Calculated properties

SrCu3Ge2 (P63/mmc), neutral Sr interstitial, 36-atom cell by r²SCAN → largest displacement of a host atom 0.528 Å
RuPt (P4/mmm, #123), neutral point defect O_{i}, cell size N_atoms = 32 by r²SCAN → largest displacement of a host atom 0.218 Å